Within transition-state theory on HSE06-D3(BJ)//r2SCAN+rVV10 (no better than guessing on published processes), the initial uptake of B2H6 with no inhibitor on bare Si(100), with buckled dimers (p(2×2)) versus dried amorphous SiO2, with strained, exposed Si and 1.4 free OH per nm² (at 10 Pa precursor) (remark: r2SCAN+rVV10 missed its lab check on sticking probabilities; first steps on ideal surfaces, not a film's selectivity; one patch of a glass that a learned potential made; the limits are for a further step that takes 1 s or no time; the slab has a lower form; this approach missed its lab check on selectivity; uptake on bare Si may be too low) is found to have a lower bound of the base-10 logarithm of the relative uptake rate on bare silicon versus dried SiO₂ at 400 °C of 3.3, a lower bound of the base-10 logarithm of the relative uptake rate on bare silicon versus dried SiO₂ at 500 °C of 0.8, a lower bound of the base-10 logarithm of the relative uptake rate on bare silicon versus dried SiO₂ at 600 °C of -0.7, an upper bound on the base-10 logarithm of the ratio of the uptake rate on adsorbate-free silicon to that on dried SiO₂ at 400 °C of 4.7, an upper bound on the base-10 logarithm of the ratio of the uptake rate on adsorbate-free silicon to that on dried SiO₂ at 500 °C of 5.7 and an upper bound on the base-10 logarithm of the ratio of the uptake rate on adsorbate-free silicon to that on dried SiO₂ at 600 °C of 6.4.